Al8HfSc3 [Cm], neutral Hf_Al defect (site 2 of 4), 36-atom supercell, referenced to the pure elements by DFT-r2SCAN -> formation energy E_f 1.9 eV
Au3In4 [C2/m], neutral V_Au defect (next to 1 Au and 7 In), Au-rich environment, 28 atoms per supercell by r2SCAN+SOC (remark: doubtful: it includes the strain energy of another functional's geometry) -> formation energy E_f 1.3 eV
CaLa2NSn [P4/mmm], neutral V_La defect, 30-atom supercell, referenced to the pure elements by r2SCAN+rVV10+SOC -> formation energy E_f 1.5 eV
ordered Ge0.8Si0.2 [C2/m], neutral Si_Ge defect (site 3 of 4), Si-rich environment, 30 atoms per supercell by DFT-PBEsol -> formation energy E_f 0.1 eV
Ag2Ba2Se3 [P-1], neutral V_Se defect (3-fold site), 28-atom supercell, referenced to the pure elements by DFT-r2SCAN -> formation energy E_f 3.2 eV
AsGa2N [Pm], neutral As_N defect (site 2 of 3), 24-atom supercell, referenced to the pure elements by MACE-MPA-0 (machine-learned potential) -> formation energy E_f -0.3 eV
Cu2RhTi [P4/mmm], neutral Rh_Ti defect, 32-atom supercell, referenced to the pure elements by WC (remark: doubtful: it includes the strain energy of another functional's geometry) -> formation energy E_f 1.1 eV
ordered Ga0.25Al0.75As0.25Sb0.75 [P3m1], neutral Sb_As defect, 32-atom supercell, referenced to the pure elements by DFT-HSE06 (remark: doubtful: it includes the strain energy of another functional's geometry) -> formation energy E_f 0.2 eV
Sc4PdZnAl2 [R-3m], neutral Zn-on-Sc antisite (next to 4 Al, 3 Pd and 1 Zn), 32-atom cell, from the pure elements by DFT-PBEsol -> formation energy E_f 0.7 eV
ordered GeS0.5Te0.5 [Cc], neutral Li_i defect, 32-atom supercell, referenced to the pure elements by DFT-HSE06 (remark: doubtful: it includes the strain energy of another functional's geometry) -> formation energy E_f 0.0 eV
AlMg2Rh2 [P4/mbm], neutral V_Mg defect, 40-atom supercell, referenced to the pure elements by DFT-r2SCAN -> formation energy E_f 2.5 eV
Pt5Pd [P4/mmm], neutral B interstitial, 24-atom cell, Pt-rich by GAM (remark: doubtful: it includes the strain energy of another functional's geometry) -> formation energy E_f -0.3 eV
ordered In0.5Ga0.5As0.5Sb0.5 [Cm], neutral In_Sb defect (next to 2 Ga and 2 In), 36-atom supercell, referenced to the pure elements by MACE-MPA-0+D3(BJ) (machine-learned potential) -> formation energy E_f 1.0 eV
ordered Mg0.2Cd0.6Zn0.2Te [Cm], neutral Zn_Cd defect (site 1 of 3), 30-atom supercell, referenced to the pure elements by DFT-r2SCAN (remark: doubtful) -> formation energy E_f 0.0 eV
Pt2SSe5Sn [P3m1], neutral V_Se defect (site 2 of 5), 36-atom supercell, referenced to the pure elements by DFT (LDA) (remark: doubtful: it includes the strain energy of another functional's geometry) -> formation energy E_f 2.2 eV
InNSc2 [Cmcm], neutral V_N defect, 32-atom supercell, referenced to the pure elements by PET-OMat-S (machine-learned potential) -> formation energy E_f 4.3 eV